Relaxed structures from a DFT study of the reaction O-H* + Si2Cl6 → O-Si(SiCl3)Cl2* + HCl (first ligand exchange; SiCl3 = trichlorosilyl) on TiN(111), with a full layer of O in the places of the next N, and H on one O in three

They can include metastable forms and reference structures, such as a clean host or a free molecule. Learned potentials proposed many of the starting structures, and made any amorphous part.

A slab (Cl6H4N36O24Si2Ti48), relaxed in r2SCAN+rVV10 with the first 48 atoms held:
120
Lattice="10.3475 0 0 -5.1737 8.9612 0 0 0 27.5" pbc="T T F"
O 1.725 0 6
O 6.898 0 6
O -0.862 1.494 6
O 4.311 1.494 6
O 1.725 2.987 6
O 6.898 2.987 6
O -0.862 4.481 6
O 4.311 4.481 6
O -3.449 5.974 6
O 1.725 5.974 6
O -0.862 7.468 6
O 4.312 7.468 6
Ti 3.449 0 6.95
Ti 8.623 0 6.95
Ti 0.862 1.494 6.95
Ti 6.036 1.494 6.95
Ti -1.725 2.987 6.95
Ti 3.449 2.987 6.95
Ti 0.862 4.481 6.95
Ti 6.036 4.481 6.95
Ti -1.725 5.974 6.95
Ti 3.449 5.974 6.95
Ti -4.311 7.468 6.95
Ti 0.862 7.468 6.95
N 0 0 8.169
N 5.174 0 8.169
N 2.587 1.494 8.169
N 7.761 1.494 8.169
N 0 2.987 8.169
N 5.174 2.987 8.169
N -2.587 4.481 8.169
N 2.587 4.481 8.169
N 0 5.974 8.169
N 5.174 5.974 8.169
N -2.587 7.468 8.169
N 2.587 7.468 8.169
Ti 1.725 0 9.389
Ti 6.898 0 9.389
Ti -0.862 1.494 9.389
Ti 4.311 1.494 9.389
Ti 1.725 2.987 9.389
Ti 6.898 2.987 9.389
Ti -0.862 4.481 9.389
Ti 4.311 4.481 9.389
Ti -3.449 5.974 9.389
Ti 1.725 5.974 9.389
Ti -0.862 7.468 9.389
Ti 4.312 7.468 9.389
N 0.86 1.497 10.611
N 6.033 1.497 10.61
N -1.721 2.987 10.611
N 3.453 2.987 10.612
N 0.86 4.476 10.612
N 6.033 4.476 10.611
N -1.727 5.977 10.611
N 3.447 5.977 10.611
N -4.307 7.467 10.612
N 0.866 7.467 10.611
N -1.727 8.957 10.611
N 3.447 8.957 10.611
Ti 2.585 1.493 11.831
Ti 7.76 1.492 11.83
Ti 0 2.987 11.849
Ti 5.174 2.988 11.849
Ti 2.586 4.479 11.834
Ti 7.759 4.479 11.832
Ti -0.001 5.972 11.832
Ti 5.173 5.973 11.833
Ti -2.587 7.468 11.849
Ti 2.587 7.467 11.849
Ti -0.001 8.959 11.83
Ti 5.174 8.958 11.832
N -0.857 1.502 13.066
N 4.316 1.503 13.064
N 1.711 2.986 13.066
N 6.885 2.987 13.064
N -0.856 4.468 13.066
N 4.317 4.469 13.068
N -3.444 5.983 13.066
N 1.73 5.982 13.067
N -0.875 7.467 13.066
N 4.298 7.465 13.067
N -3.443 8.949 13.066
N 1.731 8.949 13.063
Ti 3.49 0.069 14.248
Ti 8.661 0.067 14.246
Ti 0.902 1.422 14.247
Ti 6.075 1.424 14.242
Ti 3.369 2.986 14.248
Ti 8.54 2.985 14.245
Ti 6.074 4.548 14.25
Ti -1.685 5.902 14.247
Ti 0.783 7.465 14.244
Ti 5.955 7.466 14.249
Ti 0.902 4.548 14.25
Ti 3.489 5.902 14.254
O 5.176 0.001 15.264
O 2.584 1.491 15.266
O 7.756 1.488 15.264
O -2.587 4.481 15.265
O 2.585 4.477 15.268
O -0.002 5.97 15.265
O 5.174 5.972 15.268
O 5.174 8.959 15.264
O -0.006 2.982 15.382
O 5.174 2.984 15.376
O -2.583 7.466 15.383
O 2.584 7.467 15.378
H -0.019 2.973 16.345
H 5.181 2.961 16.34
H -2.573 7.463 16.346
H 2.569 7.492 16.342
Cl 4.017 1.278 18.137
Cl 7.319 3.129 18.121
Cl 8.951 0.235 18.156
Cl 0.47 7.342 18.153
Si 5.455 0.185 19.079
Si 7.509 1.341 19.075
Cl 8.086 1.686 20.996
Cl -0.302 8.83 21.003

A slab (Cl6H4N36O24Si2Ti48), relaxed in r2SCAN+rVV10 with the first 48 atoms held:
120
Lattice="10.3475 0 0 -5.1737 8.9612 0 0 0 27.5" pbc="T T F"
O 1.725 0 6
O 6.898 0 6
O -0.862 1.494 6
O 4.311 1.494 6
O 1.725 2.987 6
O 6.898 2.987 6
O -0.862 4.481 6
O 4.311 4.481 6
O -3.449 5.974 6
O 1.725 5.974 6
O -0.862 7.468 6
O 4.312 7.468 6
Ti 3.449 0 6.95
Ti 8.623 0 6.95
Ti 0.862 1.494 6.95
Ti 6.036 1.494 6.95
Ti -1.725 2.987 6.95
Ti 3.449 2.987 6.95
Ti 0.862 4.481 6.95
Ti 6.036 4.481 6.95
Ti -1.725 5.974 6.95
Ti 3.449 5.974 6.95
Ti -4.311 7.468 6.95
Ti 0.862 7.468 6.95
N 0 0 8.169
N 5.174 0 8.169
N 2.587 1.494 8.169
N 7.761 1.494 8.169
N 0 2.987 8.169
N 5.174 2.987 8.169
N -2.587 4.481 8.169
N 2.587 4.481 8.169
N 0 5.974 8.169
N 5.174 5.974 8.169
N -2.587 7.468 8.169
N 2.587 7.468 8.169
Ti 1.725 0 9.389
Ti 6.898 0 9.389
Ti -0.862 1.494 9.389
Ti 4.311 1.494 9.389
Ti 1.725 2.987 9.389
Ti 6.898 2.987 9.389
Ti -0.862 4.481 9.389
Ti 4.311 4.481 9.389
Ti -3.449 5.974 9.389
Ti 1.725 5.974 9.389
Ti -0.862 7.468 9.389
Ti 4.312 7.468 9.389
N 0.859 1.497 10.612
N 6.033 1.497 10.611
N -1.72 2.986 10.612
N 3.453 2.987 10.612
N 0.86 4.476 10.611
N 6.034 4.476 10.61
N -1.727 5.977 10.612
N 3.447 5.977 10.612
N -4.307 7.467 10.611
N 0.866 7.467 10.612
N -1.728 8.957 10.611
N 3.447 8.956 10.611
Ti 2.586 1.493 11.832
Ti 7.76 1.491 11.831
Ti 5.174 2.988 11.847
Ti -2.586 4.479 11.831
Ti 2.586 4.479 11.833
Ti -0.002 5.972 11.834
Ti 5.173 5.972 11.832
Ti -0.001 8.959 11.832
Ti 5.174 8.958 11.832
Ti 0 2.986 11.851
Ti -2.588 7.469 11.851
Ti 2.587 7.467 11.852
N -0.856 1.501 13.064
N 4.317 1.503 13.064
N 1.711 2.987 13.066
N 6.885 2.984 13.065
N -0.857 4.469 13.067
N 4.317 4.469 13.065
N -3.442 5.982 13.066
N 1.729 5.983 13.067
N -0.876 7.465 13.067
N 4.298 7.466 13.065
N -3.444 8.949 13.065
N 1.728 8.949 13.066
Ti 3.488 0.065 14.247
Ti 8.662 0.069 14.246
Ti 0.903 1.423 14.247
Ti 6.073 1.419 14.248
Ti 3.368 2.986 14.246
Ti 8.541 2.987 14.245
Ti 6.075 4.548 14.246
Ti 3.488 5.904 14.246
Ti 5.954 7.466 14.246
Ti 0.903 4.55 14.253
Ti -1.686 5.901 14.251
Ti 0.78 7.465 14.25
O 5.17 0 15.268
O 2.587 1.494 15.263
O 7.757 1.491 15.261
O 2.587 4.479 15.268
O 7.758 4.475 15.267
O -0.002 5.971 15.268
O 5.175 5.968 15.263
O 5.171 8.958 15.275
O 0.001 2.984 15.376
O 5.174 2.984 15.379
O -2.589 7.463 15.378
O 2.583 7.468 15.377
H -0.008 2.959 16.34
H 5.174 2.985 16.342
H -2.606 7.482 16.341
H 2.605 7.474 16.34
Cl 1.905 0.291 18.186
Cl 9.138 1.499 18.194
Cl 4.475 7.159 18.19
Si 5.174 8.956 18.842
Si -5.165 8.952 21.169
Cl 0.892 1.696 21.841
Cl -4.124 7.335 21.832
Cl 3.267 8.86 21.849

A slab (Cl6H4N36O24Si2Ti48), relaxed in r2SCAN+rVV10 with the first 48 atoms held:
120
Lattice="10.3475 0 0 -5.1737 8.9612 0 0 0 27.5" pbc="T T F"
O 1.725 0 6
O 6.898 0 6
O -0.862 1.494 6
O 4.311 1.494 6
O 1.725 2.987 6
O 6.898 2.987 6
O -0.862 4.481 6
O 4.311 4.481 6
O -3.449 5.974 6
O 1.725 5.974 6
O -0.862 7.468 6
O 4.312 7.468 6
Ti 3.449 0 6.95
Ti 8.623 0 6.95
Ti 0.862 1.494 6.95
Ti 6.036 1.494 6.95
Ti -1.725 2.987 6.95
Ti 3.449 2.987 6.95
Ti 0.862 4.481 6.95
Ti 6.036 4.481 6.95
Ti -1.725 5.974 6.95
Ti 3.449 5.974 6.95
Ti -4.311 7.468 6.95
Ti 0.862 7.468 6.95
N 0 0 8.169
N 5.174 0 8.169
N 2.587 1.494 8.169
N 7.761 1.494 8.169
N 0 2.987 8.169
N 5.174 2.987 8.169
N -2.587 4.481 8.169
N 2.587 4.481 8.169
N 0 5.974 8.169
N 5.174 5.974 8.169
N -2.587 7.468 8.169
N 2.587 7.468 8.169
Ti 1.725 0 9.389
Ti 6.898 0 9.389
Ti -0.862 1.494 9.389
Ti 4.311 1.494 9.389
Ti 1.725 2.987 9.389
Ti 6.898 2.987 9.389
Ti -0.862 4.481 9.389
Ti 4.311 4.481 9.389
Ti -3.449 5.974 9.389
Ti 1.725 5.974 9.389
Ti -0.862 7.468 9.389
Ti 4.312 7.468 9.389
N 0.86 1.497 10.612
N 6.033 1.497 10.612
N -1.721 2.987 10.612
N 3.453 2.987 10.612
N 0.86 4.476 10.612
N 6.034 4.476 10.612
N -1.727 5.978 10.612
N 3.447 5.977 10.612
N -4.307 7.467 10.613
N 0.867 7.467 10.612
N -1.728 8.957 10.611
N 3.447 8.957 10.611
Ti 2.585 1.492 11.833
Ti 7.76 1.493 11.832
Ti 5.174 2.987 11.85
Ti -2.587 4.48 11.833
Ti 2.586 4.478 11.835
Ti -0.001 5.973 11.833
Ti 5.172 5.973 11.834
Ti 2.588 7.467 11.85
Ti -0.001 8.958 11.831
Ti 5.173 8.96 11.833
Ti 0 2.987 11.85
Ti -2.586 7.468 11.85
N -0.857 1.503 13.066
N 4.316 1.502 13.064
N 1.711 2.985 13.068
N 6.886 2.987 13.065
N -0.856 4.469 13.066
N 4.317 4.469 13.068
N -3.444 5.983 13.068
N 1.731 5.982 13.067
N -0.875 7.466 13.066
N 4.299 7.465 13.068
N -3.444 8.949 13.068
N 1.731 8.949 13.064
Ti 3.49 0.068 14.248
Ti 8.663 0.066 14.248
Ti 0.902 1.423 14.249
Ti 6.075 1.424 14.243
Ti 3.368 2.986 14.249
Ti 8.541 2.986 14.246
Ti -1.684 5.903 14.249
Ti 0.784 7.466 14.245
Ti 0.902 4.548 14.251
Ti 6.075 4.548 14.251
Ti 3.49 5.903 14.253
Ti 5.955 7.465 14.251
O 5.176 -0.001 15.263
O 2.585 1.491 15.268
O 7.756 1.49 15.264
O -2.587 4.481 15.266
O 2.585 4.478 15.27
O 0 5.97 15.265
O 5.175 5.971 15.27
O 5.175 8.958 15.267
O -0.004 2.983 15.384
O 5.172 2.984 15.377
O -2.583 7.468 15.385
O 2.586 7.467 15.378
H -0.017 2.976 16.347
H 5.181 2.964 16.342
H -2.576 7.473 16.348
H 2.569 7.485 16.343
Cl 8.967 0.314 18.14
Cl 3.996 1.178 18.132
Cl 7.238 3.151 18.129
Cl 0.544 7.297 18.161
Si 5.472 0.141 19.076
Si 7.49 1.362 19.068
Cl 8.062 1.718 20.989
Cl -0.272 8.774 21.002

A slab (Cl6H4N36O24Si2Ti48), relaxed in r2SCAN+rVV10 with the first 48 atoms held:
120
Lattice="10.3475 0 0 -5.1737 8.9612 0 0 0 27.5" pbc="T T F"
O 1.725 0 6
O 6.898 0 6
O -0.862 1.494 6
O 4.312 1.494 6
O 1.725 2.987 6
O 6.898 2.987 6
O -0.862 4.481 6
O 4.312 4.481 6
O -3.449 5.974 6
O 1.725 5.974 6
O -0.862 7.468 6
O 4.312 7.468 6
Ti 3.449 0 6.95
Ti 8.623 0 6.95
Ti 0.862 1.494 6.95
Ti 6.036 1.494 6.95
Ti -1.725 2.987 6.95
Ti 3.449 2.987 6.95
Ti 0.862 4.481 6.95
Ti 6.036 4.481 6.95
Ti -1.725 5.974 6.95
Ti 3.449 5.974 6.95
Ti -4.312 7.468 6.95
Ti 0.862 7.468 6.95
N 0 0 8.17
N 5.174 0 8.17
N 2.587 1.494 8.17
N 7.761 1.494 8.17
N 0 2.987 8.17
N 5.174 2.987 8.17
N -2.587 4.481 8.17
N 2.587 4.481 8.17
N 0 5.974 8.17
N 5.174 5.974 8.17
N -2.587 7.468 8.17
N 2.587 7.468 8.17
Ti 1.725 0 9.389
Ti 6.898 0 9.389
Ti -0.862 1.494 9.389
Ti 4.312 1.494 9.389
Ti 1.725 2.987 9.389
Ti 6.898 2.987 9.389
Ti -0.862 4.481 9.389
Ti 4.312 4.481 9.389
Ti -3.449 5.974 9.389
Ti 1.725 5.974 9.389
Ti -0.862 7.468 9.389
Ti 4.312 7.468 9.389
N 0.86 1.498 10.612
N 6.034 1.497 10.614
N -1.72 2.986 10.613
N 3.453 2.986 10.612
N 0.86 4.476 10.614
N 6.033 4.476 10.611
N -1.727 5.976 10.612
N 3.447 5.978 10.613
N -4.308 7.467 10.612
N 0.866 7.467 10.613
N -1.727 8.958 10.613
N 3.446 8.957 10.611
Ti 2.584 1.494 11.833
Ti 7.76 1.492 11.836
Ti 2.587 4.479 11.836
Ti 7.759 4.477 11.834
Ti -0.002 5.973 11.832
Ti 5.172 5.973 11.834
Ti -2.587 7.467 11.848
Ti 0 8.96 11.833
Ti 5.173 8.959 11.832
Ti 0.001 2.988 11.853
Ti 5.174 2.987 11.852
Ti 2.588 7.468 11.851
N -0.856 1.502 13.067
N 4.315 1.504 13.067
N 1.712 2.988 13.069
N 6.885 2.984 13.067
N -0.856 4.468 13.067
N 4.317 4.469 13.069
N -3.443 5.983 13.066
N 1.73 5.983 13.067
N -0.876 7.466 13.066
N 4.298 7.466 13.067
N -3.444 8.949 13.065
N 1.731 8.95 13.067
Ti 3.488 0.072 14.249
Ti 8.662 0.066 14.249
Ti 0.902 1.423 14.247
Ti 6.077 1.423 14.248
Ti 8.542 2.983 14.247
Ti 6.076 4.547 14.248
Ti -1.684 5.901 14.249
Ti 0.781 7.465 14.247
Ti 5.954 7.465 14.248
Ti 3.367 2.987 14.252
Ti 0.902 4.549 14.252
Ti 3.49 5.903 14.253
O 2.585 1.489 15.269
O 7.76 1.49 15.278
O -2.587 4.482 15.264
O 2.585 4.479 15.269
O -0.002 5.975 15.27
O 5.176 5.971 15.27
O -0.005 8.958 15.263
O 5.175 8.957 15.263
O -0.003 2.986 15.38
O 5.173 2.983 15.38
O -2.588 7.465 15.38
O 2.587 7.467 15.381
H -0.016 2.967 16.343
H 5.197 2.978 16.344
H -2.586 7.465 16.343
H 2.572 7.489 16.344
Cl 6.491 0.03 18.182
Cl 9.65 1.114 18.177
Cl 7.135 3.309 18.177
Si 7.759 1.485 18.83
Si 7.762 1.49 21.156
Cl 5.871 1.824 21.83
Cl -1.353 2.964 21.825
Cl 3.249 8.65 21.832

A slab (Cl5H3N36O24Si2Ti48), relaxed in r2SCAN+rVV10 with the first 48 atoms held:
118
Lattice="10.3475 0 0 -5.1737 8.9612 0 0 0 27.5" pbc="T T F"
O 1.725 0 6
O 6.898 0 6
O -0.862 1.494 6
O 4.311 1.494 6
O 1.725 2.987 6
O 6.898 2.987 6
O -0.862 4.481 6
O 4.311 4.481 6
O -3.449 5.974 6
O 1.725 5.974 6
O -0.862 7.468 6
O 4.312 7.468 6
Ti 3.449 0 6.95
Ti 8.623 0 6.95
Ti 0.862 1.494 6.95
Ti 6.036 1.494 6.95
Ti -1.725 2.987 6.95
Ti 3.449 2.987 6.95
Ti 0.862 4.481 6.95
Ti 6.036 4.481 6.95
Ti -1.725 5.974 6.95
Ti 3.449 5.974 6.95
Ti -4.311 7.468 6.95
Ti 0.862 7.468 6.95
N 0 0 8.169
N 5.174 0 8.169
N 2.587 1.494 8.169
N 7.761 1.494 8.169
N 0 2.987 8.169
N 5.174 2.987 8.169
N -2.587 4.481 8.169
N 2.587 4.481 8.169
N 0 5.974 8.169
N 5.174 5.974 8.169
N -2.587 7.468 8.169
N 2.587 7.468 8.169
Ti 1.725 0 9.389
Ti 6.898 0 9.389
Ti -0.862 1.494 9.389
Ti 4.311 1.494 9.389
Ti 1.725 2.987 9.389
Ti 6.898 2.987 9.389
Ti -0.862 4.481 9.389
Ti 4.311 4.481 9.389
Ti -3.449 5.974 9.389
Ti 1.725 5.974 9.389
Ti -0.862 7.468 9.389
Ti 4.312 7.468 9.389
N 0.859 1.495 10.613
N 6.033 1.498 10.612
N -1.722 2.985 10.613
N 3.452 2.987 10.613
N 0.86 4.475 10.611
N 6.031 4.477 10.612
N -1.725 5.978 10.612
N 3.446 5.978 10.612
N -4.307 7.467 10.611
N 0.867 7.468 10.613
N -1.725 8.957 10.613
N 3.446 8.956 10.613
Ti 5.179 -0.001 11.837
Ti 2.585 1.493 11.834
Ti 7.757 1.487 11.835
Ti 0.002 2.987 11.844
Ti 5.173 2.986 11.847
Ti 2.586 4.483 11.837
Ti 7.758 4.48 11.825
Ti 0.002 5.971 11.834
Ti 5.17 5.976 11.834
Ti -2.59 7.468 11.846
Ti 2.587 7.467 11.85
Ti 5.172 8.957 11.835
N -0.859 1.497 13.066
N 4.317 1.502 13.069
N 1.709 2.984 13.068
N 6.883 2.987 13.064
N -0.857 4.466 13.061
N 4.314 4.471 13.065
N -3.444 5.983 13.061
N 1.73 5.985 13.069
N -0.868 7.468 13.067
N 4.294 7.468 13.067
N 1.731 8.945 13.072
N -3.441 8.951 13.066
Ti 8.541 2.991 14.244
Ti 0.905 4.542 14.248
Ti 6.071 4.551 14.248
Ti -1.688 5.902 14.244
Ti 3.486 5.907 14.244
Ti 5.961 7.468 14.238
Ti 3.49 0.067 14.257
Ti 8.66 0.061 14.25
Ti 0.899 1.417 14.255
Ti 6.074 1.422 14.254
Ti 3.368 2.986 14.251
Ti 0.788 7.465 14.254
O 7.761 1.504 15.24
O -0.013 5.965 15.237
O 2.584 1.49 15.264
O 2.588 4.48 15.266
O 7.756 4.482 15.258
O 5.17 5.982 15.275
O 0.003 8.957 15.266
O 5.167 8.956 15.267
O -0.004 2.985 15.381
O 5.173 2.986 15.366
O -2.583 7.458 15.358
O 2.618 7.44 15.549
H -0.004 2.99 16.345
H 5.162 3.051 16.329
H -2.667 7.432 16.322
Si 2.698 7.367 17.19
Cl 7.644 0.267 17.991
Cl 1.23 6.178 17.957
Cl 5.04 4.575 18.201
Cl -4.051 7.681 18.163
Si 4.582 6.567 18.355
Cl 4.011 6.823 20.303

A slab (Cl5H3N36O24Si2Ti48), relaxed in r2SCAN+rVV10 with the first 48 atoms held:
118
Lattice="10.3475 0 0 -5.1737 8.9612 0 0 0 27.5" pbc="T T F"
O 1.725 0 6
O 6.898 0 6
O -0.862 1.494 6
O 4.311 1.494 6
O 1.725 2.987 6
O 6.898 2.987 6
O -0.862 4.481 6
O 4.311 4.481 6
O -3.449 5.974 6
O 1.725 5.974 6
O -0.862 7.468 6
O 4.312 7.468 6
Ti 3.449 0 6.95
Ti 8.623 0 6.95
Ti 0.862 1.494 6.95
Ti 6.036 1.494 6.95
Ti -1.725 2.987 6.95
Ti 3.449 2.987 6.95
Ti 0.862 4.481 6.95
Ti 6.036 4.481 6.95
Ti -1.725 5.974 6.95
Ti 3.449 5.974 6.95
Ti -4.311 7.468 6.95
Ti 0.862 7.468 6.95
N 0 0 8.169
N 5.174 0 8.169
N 2.587 1.494 8.169
N 7.761 1.494 8.169
N 0 2.987 8.169
N 5.174 2.987 8.169
N -2.587 4.481 8.169
N 2.587 4.481 8.169
N 0 5.974 8.169
N 5.174 5.974 8.169
N -2.587 7.468 8.169
N 2.587 7.468 8.169
Ti 1.725 0 9.389
Ti 6.898 0 9.389
Ti -0.862 1.494 9.389
Ti 4.311 1.494 9.389
Ti 1.725 2.987 9.389
Ti 6.898 2.987 9.389
Ti -0.862 4.481 9.389
Ti 4.311 4.481 9.389
Ti -3.449 5.974 9.389
Ti 1.725 5.974 9.389
Ti -0.862 7.468 9.389
Ti 4.312 7.468 9.389
N 0.859 1.495 10.612
N 6.033 1.498 10.612
N -1.723 2.985 10.613
N 3.454 2.989 10.612
N 0.859 4.475 10.611
N 6.033 4.478 10.614
N -1.726 5.976 10.613
N 3.447 5.979 10.613
N -4.307 7.467 10.612
N 0.867 7.466 10.612
N -1.725 8.955 10.611
N 3.445 8.956 10.613
Ti 2.589 1.491 11.824
Ti 7.757 1.491 11.837
Ti -0.002 2.988 11.845
Ti 5.176 2.984 11.848
Ti -2.586 4.479 11.834
Ti 2.584 4.482 11.836
Ti 0.003 5.973 11.835
Ti 5.17 5.977 11.837
Ti -2.587 7.465 11.846
Ti 2.586 7.468 11.85
Ti 0.004 8.959 11.834
Ti 5.169 8.956 11.834
N -0.862 1.499 13.067
N 4.317 1.502 13.062
N 1.71 2.984 13.061
N 6.884 2.989 13.068
N -0.857 4.466 13.068
N 4.314 4.477 13.069
N -3.444 5.984 13.068
N 1.732 5.984 13.069
N -0.87 7.465 13.064
N 4.294 7.466 13.072
N -3.441 8.948 13.061
N 1.732 8.947 13.068
Ti 3.492 0.066 14.246
Ti 0.907 1.424 14.242
Ti 6.072 1.426 14.242
Ti 3.369 2.982 14.244
Ti 0.895 4.548 14.249
Ti 0.787 7.464 14.243
Ti 8.657 0.065 14.25
Ti 8.537 2.981 14.256
Ti 6.075 4.55 14.257
Ti -1.685 5.904 14.251
Ti 3.484 5.908 14.256
Ti 5.956 7.465 14.253
O 0.011 0.003 15.237
O 2.582 4.464 15.239
O 2.589 1.489 15.258
O 7.754 1.488 15.269
O 7.76 4.479 15.265
O 0.004 5.972 15.267
O 5.17 5.977 15.267
O 0 8.95 15.276
O -0.001 2.982 15.38
O 5.169 2.988 15.364
O -2.59 7.471 15.359
O 2.557 7.494 15.55
H 5.177 2.909 16.327
H 0.002 2.98 16.344
H -2.516 7.495 16.323
Si 2.473 7.559 17.191
Cl 2.638 5.689 17.987
Cl 3.976 8.697 17.969
Cl 5.377 1.445 18.204
Cl -1.131 7.329 18.172
Si 0.61 8.402 18.357
Cl 1.176 8.136 20.305

A slab (Cl5H3N36O24Si2Ti48), relaxed in r2SCAN+rVV10 with the first 48 atoms held:
118
Lattice="10.3475 0 0 -5.1737 8.9612 0 0 0 27.5" pbc="T T F"
O 1.725 0 6
O 6.898 0 6
O -0.862 1.494 6
O 4.311 1.494 6
O 1.725 2.987 6
O 6.898 2.987 6
O -0.862 4.481 6
O 4.311 4.481 6
O -3.449 5.974 6
O 1.725 5.974 6
O -0.862 7.468 6
O 4.312 7.468 6
Ti 3.449 0 6.95
Ti 8.623 0 6.95
Ti 0.862 1.494 6.95
Ti 6.036 1.494 6.95
Ti -1.725 2.987 6.95
Ti 3.449 2.987 6.95
Ti 0.862 4.481 6.95
Ti 6.036 4.481 6.95
Ti -1.725 5.974 6.95
Ti 3.449 5.974 6.95
Ti -4.311 7.468 6.95
Ti 0.862 7.468 6.95
N 0 0 8.169
N 5.174 0 8.169
N 2.587 1.494 8.169
N 7.761 1.494 8.169
N 0 2.987 8.169
N 5.174 2.987 8.169
N -2.587 4.481 8.169
N 2.587 4.481 8.169
N 0 5.974 8.169
N 5.174 5.974 8.169
N -2.587 7.468 8.169
N 2.587 7.468 8.169
Ti 1.725 0 9.389
Ti 6.898 0 9.389
Ti -0.862 1.494 9.389
Ti 4.311 1.494 9.389
Ti 1.725 2.987 9.389
Ti 6.898 2.987 9.389
Ti -0.862 4.481 9.389
Ti 4.311 4.481 9.389
Ti -3.449 5.974 9.389
Ti 1.725 5.974 9.389
Ti -0.862 7.468 9.389
Ti 4.312 7.468 9.389
N 8.62 0 10.613
N 0.864 1.498 10.611
N 6.039 1.491 10.614
N -1.721 2.985 10.614
N 3.457 2.985 10.613
N 0.861 4.478 10.613
N 6.031 4.479 10.614
N -1.732 5.975 10.614
N 3.447 5.978 10.61
N -4.314 7.471 10.612
N 0.861 7.464 10.61
N -1.726 8.955 10.613
Ti -0.007 0.013 11.84
Ti 2.59 1.491 11.837
Ti 7.762 1.503 11.828
Ti 5.193 2.97 11.847
Ti 2.591 4.473 11.817
Ti 7.754 4.467 11.846
Ti -0.014 5.974 11.824
Ti 5.173 5.976 11.833
Ti -2.6 7.466 11.838
Ti 0.001 8.96 11.836
Ti 0 2.984 11.855
Ti 2.579 7.473 11.853
N 4.313 1.505 13.056
N 9.477 1.493 13.081
N 1.707 2.985 13.061
N 6.888 2.984 13.073
N -0.859 4.468 13.058
N 4.307 4.483 13.067
N -3.438 5.986 13.066
N 1.731 5.984 13.059
N -0.859 7.468 13.074
N 4.305 7.454 13.051
N -3.438 8.946 13.067
N 1.726 8.956 13.064
Ti 0.904 1.421 14.247
Ti 6.014 1.436 14.204
Ti 3.364 2.998 14.24
Ti 8.583 3.023 14.215
Ti 0.909 4.548 14.237
Ti 6.074 4.548 14.243
Ti 3.494 8.908 14.24
Ti 3.498 0.061 14.255
Ti -1.692 5.902 14.25
Ti 3.452 5.977 14.325
Ti 0.849 7.465 14.317
Ti 5.965 7.472 14.25
O -0.008 5.971 15.246
O 5.175 5.964 15.249
O -0.004 0.007 15.27
O 2.591 1.494 15.255
O 0.019 3.001 15.341
O 5.155 2.998 15.338
O 2.591 4.485 15.256
O 7.756 4.471 15.27
O 2.58 7.478 15.265
O 0.007 8.958 15.277
O -2.586 7.466 15.386
O 7.75 1.447 15.58
H -0.021 2.975 16.31
H 5.183 2.955 16.307
H -2.588 7.47 16.35
Si 7.745 1.222 17.206
Cl 0.929 6.982 18.03
Cl 4.276 7.01 18.012
Cl 6.105 2.142 18.076
Cl -0.984 2.182 18.074
Si 2.595 8.101 18.302
Cl 2.599 8.709 20.26

A slab (Cl5H3N36O24Si2Ti48), relaxed in r2SCAN+rVV10 with the first 48 atoms held:
118
Lattice="10.3475 0 0 -5.1737 8.9612 0 0 0 27.5" pbc="T T F"
O 1.725 0 6
O 6.898 0 6
O -0.862 1.494 6
O 4.312 1.494 6
O 1.725 2.987 6
O 6.898 2.987 6
O -0.862 4.481 6
O 4.312 4.481 6
O -3.449 5.974 6
O 1.725 5.974 6
O -0.862 7.468 6
O 4.312 7.468 6
Ti 3.449 0 6.95
Ti 8.623 0 6.95
Ti 0.862 1.494 6.95
Ti 6.036 1.494 6.95
Ti -1.725 2.987 6.95
Ti 3.449 2.987 6.95
Ti 0.862 4.481 6.95
Ti 6.036 4.481 6.95
Ti -1.725 5.974 6.95
Ti 3.449 5.974 6.95
Ti -4.312 7.468 6.95
Ti 0.862 7.468 6.95
N 0 0 8.17
N 5.174 0 8.17
N 2.587 1.494 8.17
N 7.761 1.494 8.17
N 0 2.987 8.17
N 5.174 2.987 8.17
N -2.587 4.481 8.17
N 2.587 4.481 8.17
N 0 5.974 8.17
N 5.174 5.974 8.17
N -2.587 7.468 8.17
N 2.587 7.468 8.17
Ti 1.725 0 9.389
Ti 6.898 0 9.389
Ti -0.862 1.494 9.389
Ti 4.312 1.494 9.389
Ti 1.725 2.987 9.389
Ti 6.898 2.987 9.389
Ti -0.862 4.481 9.389
Ti 4.312 4.481 9.389
Ti -3.449 5.974 9.389
Ti 1.725 5.974 9.389
Ti -0.862 7.468 9.389
Ti 4.312 7.468 9.389
N 0.86 1.496 10.612
N 6.033 1.497 10.613
N -1.72 2.984 10.613
N 3.452 2.988 10.613
N 0.859 4.475 10.613
N 6.032 4.478 10.611
N -1.725 5.977 10.612
N 3.446 5.978 10.614
N -4.307 7.468 10.612
N 0.867 7.467 10.613
N -1.725 8.958 10.613
N 3.447 8.956 10.611
Ti 2.584 1.493 11.835
Ti 7.758 1.489 11.836
Ti 0.002 2.987 11.85
Ti 5.174 2.984 11.847
Ti 2.584 4.483 11.838
Ti 7.759 4.475 11.826
Ti 0.004 5.974 11.835
Ti 5.172 5.977 11.836
Ti -2.588 7.468 11.844
Ti 2.588 7.468 11.85
Ti 0.003 8.96 11.836
Ti 5.17 8.957 11.836
N -0.857 1.498 13.066
N 4.313 1.504 13.066
N 1.711 2.987 13.07
N 6.885 2.986 13.062
N -0.858 4.466 13.064
N 4.312 4.476 13.068
N -3.442 5.983 13.062
N 1.732 5.986 13.072
N -0.87 7.467 13.068
N 4.296 7.466 13.069
N -3.441 8.948 13.068
N 1.731 8.945 13.068
Ti 8.66 0.062 14.245
Ti 6.071 1.428 14.238
Ti 8.541 2.979 14.247
Ti 6.078 4.546 14.246
Ti -1.69 5.898 14.246
Ti 5.958 7.472 14.248
Ti 3.494 0.07 14.258
Ti 0.902 1.423 14.251
Ti 3.369 2.988 14.256
Ti 0.903 4.546 14.255
Ti 3.486 5.91 14.255
Ti 0.787 7.466 14.251
O -0.013 5.967 15.242
O 5.184 5.965 15.238
O 10.344 0 15.266
O 2.588 1.489 15.265
O 7.751 1.483 15.275
O 2.585 4.484 15.267
O 7.758 4.475 15.259
O 0.003 8.956 15.267
O -0.001 2.985 15.367
O 5.177 2.993 15.36
O -2.587 7.464 15.381
O 2.593 7.507 15.55
H -0.052 2.943 16.33
H 5.238 2.929 16.324
H -2.591 7.463 16.345
Si 2.617 7.615 17.191
Cl 1.134 6.469 17.994
Cl 4.39 6.96 17.955
Cl 5.685 1.589 18.161
Cl 8.994 2.098 18.198
Si 7.519 0.684 18.355
Cl 7.591 0.064 20.303
